formula, symmetry, case, method, remark, result
"SiBCN (amorphous, 8 at% H, model formula Si₂₈B₂₄N₅₄C₈H₁₀)", -, "one NO molecule, at one cell's bottleneck, in a ring of 2 Si, 5 B, 2 C and 5 N atoms, centred 1.23 Å from the nearest atom of the undisturbed glass, closest contact O to H 1.81 Å, at the transition state", r²SCAN+rVV10, "the glass is a bond-switching model; the search can miss sites where the gas takes an electron or reacts; for the intact gas, which may also react with the glass", "guest harm. vib. freq. (highest, glass fixed) 1790 cm⁻¹; 2nd highest harmonic frequency from the guest-only partial Hessian 340 cm⁻¹; harmonic wavenumber ν̃ of the 3rd highest guest mode in a rigid glass matrix 330 cm⁻¹; 4th highest harmonic normal-mode frequency of the gas species with the glass network fixed 300 cm⁻¹; 5th highest harmonic normal-mode frequency of the gas species with the glass network fixed 170 cm⁻¹"
AuAl2, Fm-3m, "neutral Al vacancy, rich limits set by the pure elements or spontaneous vacancies, ignoring other compounds", r²SCAN, not checked against measurements, formation energy under Au-rich conditions 1.18 eV; formation energy under Al-rich conditions 1.90 eV